the reaction SiH(CH3)3* → Si(CH3)3* + H* on Ru(0001) precovered with 5.9 Cl per nm², 1.02 nm² cell / RPBE//rev-vdW-DF2 (remark: any barrier to entering the layer is left out) / E<sub>TS</sub> − E(gas-phase reactant): 1.09 eV
reaction MoCp2Cl2* → MoCpCl2* + (Cp)* on Mo(110) precovered with 9.1 NH per nm², surface cell area 1.75 nm² / r2SCAN+rVV10//rev-vdW-DF2 (remark: the same calculation in rev-vdW-DF2 missed its lab check on clean surfaces' barriers; the layer has a lower arrangement that the search missed; the layer rearranges into a higher form than its reference, and a lower one may exist; any barrier to entering the layer is left out; only an estimate, as no saddle converged) / E<sub>TS</sub> − E(gas-phase reactant): -1.47 eV